DFT results

monoclinic zirconia in P2_1/c, #14, defect pair of Cl at the O position and Ga at the Zr position (ClO–GaZr), charge -2, on the O site with 3 Zr at 2.05 to 2.16 Å by DFT-r2SCAN -> atoms-in-molecules (AIM) charge of one zirconium atom 3.1 Å from the defect's center 2.60 e, ⟨q_Bader⟩ over 2 O atoms at 3.4 Å from the defect centre -1.31 e, atoms-in-molecules (AIM) charge of one zirconium atom 3.4 Å from the defect's center 2.67 e, Bader charge on a single O atom at 3.5 Å from the defect centre, the lower of 2 distinct values there -1.35 e, Bader charge on a single O atom at 3.5 Å from the defect centre, the higher of 2 distinct values there -1.29 e, atoms-in-molecules (AIM) charge of one zirconium atom 3.6 Å from the defect's center 2.63 e